{"formula": "monoclinic Pt₃CoTi₄Si₄", "sg": "Pm", "case": "Ag on the Pt site (site 2 of 3), 1 out of 6", "xc": "r²SCAN", "lattice parameter a [Å]": 6.302, "b-axis length [Å]": 3.755, "length of lattice vector c [Å]": 7.280, "mean dopant–neighbour distance over the 4 closest atoms [Å]": 2.434, "relative change in mean atomic volume [%]": 0.671}
{"formula": "cubic antiperovskite SnCa₃O", "case": "As on the Sn site, 1 out of 8", "xc": "r²SCAN", "lattice parameter a [Å]": 4.799, "mean dopant–neighbour distance over the 12 closest atoms [Å]": 3.391, "relative change in mean atomic volume [%]": -1.182}